Pd2Si (P-62m), potassium atom occupying a silicon lattice site, most stable of the symmetry-inequivalent sites by optB86b-vdW on r2SCAN geometries (remark: not checked against measurements) → heat of solution of potassium (references: bulk K and bulk Si) 3.54 eV
Ti2N (P42/mnm), interstitial Sb by optB86b-vdW on r2SCAN geometries (remark: not checked against measurements) → Sb defect formation energy (reference: elemental bulk Sb) 5.48 eV
interstitial B in amorphous Pd80Si20, relaxed from the largest voids, site-averaged by r²SCAN (remark: not checked against measurements; a learned potential made the glass) → formation energy in the B-rich limit (bulk B reference) -0.21 eV, dissolution energy at the saddle point of the lowest-barrier hop, relative to bulk B 0.35 eV
Nb2N (P-31m), Be on N's site, the lowest of the inequivalent sites, rich limits set by the pure elements or spontaneous vacancies, ignoring other compounds by PBEsol on r2SCAN geometries (remark: not checked against measurements) → heat of solution of bulk beryllium at the Nb-rich limit 1.08 eV, heat of solution of bulk beryllium at the N-rich limit 4.29 eV
Ta2C (P-3m1), osmium atom occupying a tantalum lattice site, chemical-potential range limited by precipitation of the pure elements or by vacancies forming spontaneously, without other compounds as competing phases by RPBE on r2SCAN geometries (remark: not checked against measurements) → heat of solution of bulk osmium at the Ta-rich limit 1.78 eV, heat of solution of bulk osmium at the C-rich limit 0.79 eV
NbN (P-6m2), Re on Nb's site by optB86b-vdW on r2SCAN geometries (remark: not checked against measurements) → heat of solution of rhenium (references: bulk Re and bulk Nb) 2.74 eV
Al (Fm-3m), substitutional iron impurity by PBEsol on r2SCAN geometries (remark: not checked against measurements) → Fe defect formation energy (reference: elemental bulk Fe) -0.26 eV
Ta4N5 (I4/m), iron atom occupying a tantalum lattice site, chemical-potential range limited by precipitation of the pure elements or by vacancies forming spontaneously, without other compounds as competing phases by optB86b-vdW on r2SCAN geometries (remark: not checked against measurements) → heat of solution of bulk iron at the Ta-rich limit 2.89 eV, heat of solution of bulk iron at the N-rich limit 0.33 eV
TiSi2 (Cmcm), calcium atom occupying a silicon lattice site, lowest-energy inequivalent site, rich limits bounded by the elemental phases or spontaneous vacancy formation, competing compounds not considered by optB86b-vdW on r2SCAN geometries (remark: not checked against measurements) → heat of solution of bulk calcium at the Ti-rich limit 1.55 eV, heat of solution of bulk calcium at the Si-rich limit 2.39 eV
ZrSi2 (Cmcm), tantalum atom occupying a zirconium lattice site, chemical-potential range limited by precipitation of the pure elements or by vacancies forming spontaneously, without other compounds as competing phases by r²SCAN (remark: not checked against measurements) → heat of solution of bulk tantalum at the Zr-rich limit 0.98 eV, heat of solution of bulk tantalum at the Si-rich limit -0.61 eV
NiSi2 (Fm-3m), yttrium atom occupying a silicon lattice site by RPBE on r2SCAN geometries (remark: not checked against measurements) → heat of solution of yttrium (references: bulk Y and bulk Si) 0.77 eV
interstitial Y atom in organosilicate glass (SiCOH) with 25% CH2 bridges, in charge state +1, EF = (E_VBM + E_CBM)/2, averaged over the most favourable site per cell by r²SCAN (remark: not checked against measurements; the glass is a bond-switching model) → formation energy in the Y-rich limit (bulk Y reference) -0.49 eV, E_sol (ref. free Y atom) -4.60 eV
interstitial Sn in amorphous La2O3, in charge state +2, EF = (E_VBM + E_CBM)/2, averaged over the most favourable site per cell by HSE06 on r2SCAN geometries (remark: not checked against measurements; a learned potential made the glass; the glass settled further in some cells; this method may prefer other sites) → E_sol (ref. free Sn atom) -3.89 eV
tin interstitial in amorphous SiOCN with 11% hydrogen, charge state 0, ground-state site in each structural model, averaged over models by PBEsol on r2SCAN geometries (remark: not checked against measurements; the glass is a bond-switching model) → formation energy in the Sn-rich limit (bulk Sn reference) 1.46 eV, E_sol (ref. free Sn atom) -2.10 eV
NbSi2 (P6_222), rhodium atom occupying a silicon lattice site by optB86b-vdW on r2SCAN geometries (remark: not checked against measurements) → heat of solution of rhodium (references: bulk Rh and bulk Si) 1.09 eV
TiAlN2 (I41/amd), Cr on Ti's site, an ordered alloy by r²SCAN (remark: not checked against measurements) → heat of solution of chromium (references: bulk Cr and bulk Ti) 1.87 eV